Simulation summary

formula	symmetry	system	theory	remark	electron effective mass [m_e]
orthorhombic Cu2GeSSe2	Cmc21, No. 36	-	r2SCAN	-	0.07
InAl7As7P	Cm	-1.5% biaxial strain in the (100) plane	r2SCAN	doubtful	0.32
C16H16N2Te4	P-1	-	HSE06+D3(BJ)	doubtful	2.35
Ga2TeSe4	I4/m	+1% uniaxial strain along [001]	HSE06	-	0.25
orthorhombic Li2PbGeS3Se	Cmm2, No. 35	Cm-ordered, unlike-pair fraction 44%	PBEsol	doubtful: it relaxed to a cell whose proportions differ from the given one's by over 8%	0.44
scheelite strontium tungsten oxide	I41/a, No. 88	-	PBEsol	-	2.92
pyrite platinum dinitride	-	+0.8% isotropic strain within the (001) plane	r2SCAN+D3(BJ)+SOC	-	0.41
MgPo	F-43m	-	r2SCAN+SOC	-	0.09
AgGaS2	P3m1	+3% uniaxial strain along [11-20]	r2SCAN	doubtful: the cells may differ in a second way, such as a distortion that only some of them made, so their differences needn't come from the stated change	0.47
triclinic C5H6N2O5	P-1, No. 2	-2.4% isotropic strain within the (001) plane	r2SCAN+D3(BJ)	-	4.32
monoclinic scandium dioxide	C2/m, No. 12	+1.2% isotropic strain within the (001) plane	BLYP	-	1.59
orthorhombic tellurium(IV) oxide	Ima2, No. 46	-	rev-vdW-DF2	-	0.45